DFT results

1. ZrPtSb in F-43m: r²SCAN volume 22.1 Å³ per atom
2. Th5Ge3 in P6_3/mcm: r2SCAN, from the Fermi surface mean plasma frequency 2.88 eV
3. TaOI2 in Pmma, temperature: 300: Boltzmann equation in r2SCAN+rVV10 mean lattice thermal conductivity at 300 K by the Boltzmann equation in r2SCAN 11.47 W/(m K), lattice thermal conductivity in its worst direction at 300 K by the Boltzmann equation in r2SCAN 0.86 W/(m K), ratio of the lattice thermal conductivity in r2SCAN with dispersion forces at 300 K in the best direction to that in the worst 25.4, mean width of the phonons, as a share of their frequency, in r2SCAN with dispersion forces at 300 K 1.0 %, share of the lattice thermal conductivity that is tunnelling between modes at 300 K by the Boltzmann equation in r2SCAN 2 %
4. SnNbSe2 in P6_3/mmc: r2SCAN+rVV10 density 6.58 g/cm³, energy above competing phases 4 meV/atom, cohesive energy 4.69 eV/atom, states at Fermi level 0.27 per eV per atom
5. Ag2ZrCl6 in P-31m: HSE06 computed band gap 3.52 eV
6. Pd3S8 in R-3: r²SCAN density 4.74 g/cm³, energy above competing phases 57 meV/atom, cohesive energy 3.49 eV/atom, states at Fermi level 0.39 per eV per atom
7. ordered W0.5Mo0.5O3 in R3: derived from perturbation theory for the dielectric response (r2SCAN) largest principal refractive index 2.41, largest principal Born charge of W 8.71 e
8. Ga2Te3 in Cc: r²SCAN formation energy -0.40 eV per atom [lab value: Ga2Te3 (α, F-43m): formation enthalpy -239 kJ/mol]